Task: estimate the r²SCAN result for trigonal Sr2MgS3 (space group P-3m1).
Answer: conduction-band effective mass 0.44 m₀

Task: estimate the GGA-PBEsol result for tetragonal Ru2Al3 (space group I4/mmm) (at 5 GPa).
Answer: electronic density of states near the Fermi level (within about 0.2 eV) 0.257 states/eV per atom